Computed values

Within DFT-HSE06, the (010) facet of ScTi2N2 in Immm, No. 71 (6.2 Å film) is found to have a theoretical energy band gap of 0.00 eV.

The (010) facet of HfMnO4 in P2/c, No. 13 (10.3 Å film) was studied in DFT-HSE06 (remark: not the ground state), where its theoretical energy band gap equals 2.63 eV.

The (001) facet of TlPO3 in P2_1/c, No. 14 (6.0 Å film) was studied in HSE12s, where its theoretical energy band gap equals 5.29 eV.

Within DFT-HSE06, the (100) facet of Co2NiAl5 in I4mm, No. 107 (7.9 Å film) is found to have a theoretical energy band gap of 0.00 eV.

ordered Li2Te0.75S0.25 in Pm-3m, No. 221 was studied in DFT (LDA), where its theoretical energy band gap equals 2.25 eV.

Cu3Ni3Sn2 in Pm was studied in DFT-PBEsol, where its theoretical energy band gap equals 0.00 eV.

Sc2Hf3Co2 in P-1, No. 2 was studied in WC, where its theoretical energy band gap equals 0.00 eV.

YAlC in Cmcm, No. 63 was studied in DFT-HSE06, where its theoretical energy band gap equals 0.00 eV.

Within DFT-HSE06, the (10-10) facet of RhCu5 in R32, No. 155 (3.8 Å film) is found to have a theoretical energy band gap of 0.00 eV.

KLiNb2O6 in R3 was studied in DD-PBE0, where its theoretical energy band gap equals 4.30 eV.

Within vdW-DF2, the (0001) facet of Mg2Ga in P6_3/mmc, No. 194 (14.4 Å film) is found to have a theoretical energy band gap of 0.00 eV.

Within HISS+SOC, GaAlSe3 in Cmc21 is found to have a theoretical energy band gap of 2.97 eV.

Within DFT-HSE06, AuSnBi in R3, No. 146 is found to have a theoretical energy band gap of 0.00 eV.

The (10-10) surface of MoNiAs in P-62m (10.3 Å film) was studied in DFT-HSE06, where its theoretical energy band gap equals 0.00 eV.

The (100) facet of MgGa2GeN4 in I-42m, No. 121 (4.6 Å film) was studied in HSE12, where its theoretical energy band gap equals 0.55 eV.

The (110) facet of Ti3Nb2C2N3 in I4/mmm, No. 139 (8.6 Å film) was studied in HSE12s, where its theoretical energy band gap equals 0.00 eV.